Calculated properties

PBE predicts that Y2In3BP6 [Cm] has a density of 4.135 g/cm³, a mean distance to the nearest neighbour of 2.411 Å, a lattice constant a of 14.56 Å, a lattice constant b of 4.089 Å, a lattice constant c of 9.772 Å and a β of the conventional cell of 97.09 °.